First-principles data

At the r2SCAN and HSE06 level, Sr3CaCu2O6 [Cm] shows a largest squared electromechanical coupling factor for thickness-shear vibration of 0.2 %, a maximum e31,f of 0.24 C/m² and a max. energy harvesting FoM of 0.51 GPa. At the r2SCAN+U and HSE06 level, BiNi2InO6 [R3] shows a largest squared electromechanical coupling factor for thickness-shear vibration of 2.4 %, a maximum e31,f of 0.60 C/m² and a max. energy harvesting FoM of 3.4 GPa. At the r2SCAN level, Ba3Ti2O7 [Fmm2] shows a largest squared electromechanical coupling factor for thickness-shear vibration of 53.8 %, a maximum e31,f of 4.38 C/m² and a max. energy harvesting FoM of 29.1 GPa. According to r2SCAN+rVV10 and r2SCAN, BaGe2As2 [P42mc] has a largest squared electromechanical coupling factor for thickness-shear vibration of 0.0 %, a maximum e31,f of 0.05 C/m² and a max. energy harvesting FoM of 0.02 GPa. At the r2SCAN+rVV10 and r2SCAN level, Cs4SrSn3Se9 [R3] shows a largest squared electromechanical coupling factor for thickness-shear vibration of 0.4 %, a maximum e31,f of 0.11 C/m² and a max. energy harvesting FoM of 0.15 GPa. At the r2SCAN level, Zn4P6N12S [I-43m] shows a largest squared electromechanical coupling factor for thickness-shear vibration of 0.2 %, a maximum e31,f of 0.11 C/m² and a max. energy harvesting FoM of 0.2 GPa. At the r2SCAN level, Sr2GeO4 [Pna21] shows a largest squared electromechanical coupling factor for thickness-shear vibration of 1.0 %, a maximum e31,f of 0.21 C/m² and a max. energy harvesting FoM of 0.4 GPa. According to r2SCAN, BaMg3(CO3)4 [R32] has a largest squared electromechanical coupling factor for thickness-shear vibration of 4.2 %, a maximum e31,f of 0.62 C/m² and a max. energy harvesting FoM of 5.4 GPa. According to r2SCAN+rVV10 and r2SCAN, CaAg2SnS4 [I-42m] has a largest squared electromechanical coupling factor for thickness-shear vibration of 17.6 %, a maximum e31,f of 0.68 C/m² and a max. energy harvesting FoM of 5.8 GPa. According to r2SCAN, Pr3WO6(BO3) [P63] has a largest squared electromechanical coupling factor for thickness-shear vibration of 3.1 %, a maximum e31,f of 0.35 C/m² and a max. energy harvesting FoM of 0.95 GPa. According to r2SCAN+U and HSE06, AlCr2VO6 [R3] has a largest squared electromechanical coupling factor for thickness-shear vibration of 0.5 %, a maximum e31,f of 0.48 C/m² and a max. energy harvesting FoM of 2.1 GPa. According to r2SCAN, YSiBO5 [P31] has a largest squared electromechanical coupling factor for thickness-shear vibration of 0.8 %, a maximum e31,f of 0.48 C/m² and a max. energy harvesting FoM of 2.3 GPa. At the r2SCAN level, SiPN3 [Cc] shows a largest squared electromechanical coupling factor for thickness-shear vibration of 2.2 %, a maximum e31,f of 0.42 C/m² and a max. energy harvesting FoM of 2.5 GPa. According to r2SCAN+rVV10 and r2SCAN, Sr3SnS4 [Pmm2] has a largest squared electromechanical coupling factor for thickness-shear vibration of 3.8 %, a maximum e31,f of 0.47 C/m² and a max. energy harvesting FoM of 0.96 GPa. According to r2SCAN+rVV10 and r2SCAN, Ag2WS4 [P-42m] has a largest squared electromechanical coupling factor for thickness-shear vibration of 0.5 %, a maximum e31,f of 0.07 C/m² and a max. energy harvesting FoM of 0.1 GPa. According to r2SCAN+rVV10 and r2SCAN, CdZn3Se4 [Amm2] has a largest squared electromechanical coupling factor for thickness-shear vibration of 0.4 %, a maximum e31,f of 0.11 C/m² and a max. energy harvesting FoM of 0.1 GPa.